Within ωB97X-D3(BJ), gaseous TiO(OH)⁻ (triplet, anion of: hydroxooxotitanium) (remark: a ground state's spin is unsure) is found to have a harmonic normal-mode frequency no. 1 of 6 counted from the lowest of 169 cm^-1, a harmonic normal-mode frequency no. 2 of 6 counted from the lowest of 287 cm^-1, a harmonic normal-mode frequency no. 3 of 6 counted from the lowest of 425 cm^-1, a harmonic normal-mode frequency no. 4 of 6 counted from the lowest of 585 cm^-1, a harmonic normal-mode frequency no. 5 of 6 counted from the lowest of 950 cm^-1 and a harmonic normal-mode frequency no. 6 of 6 counted from the lowest of 3955 cm^-1.
Within RPBE//rev-vdW-DF2, the reaction Ta(N(CH3)2)(NH2)* → Ta(HN(CH3)2)(NH)* on N-terminated ε-TaN(10-11) (remark: this method puts whole depositions too far uphill) is found to have a ΔE_r (each adsorbed species calculated separately) of 0.19 eV.
the reaction PH2(g) → PH(g) + H(g) was studied in ωB97M-V//ωB97X-D3(BJ) (remark: not checked against measurements), where its bond cleavage energy at 0 K equals 3.30 eV.
Within r2SCAN with HSE06 band edges, the point defect H_P in zinc-blende gallium phosphide (F-43m, no. 216) (remark: a further charge may be stable) is found to have a highest stable charge state of 2 e and a lowest stable charge state of -2 e.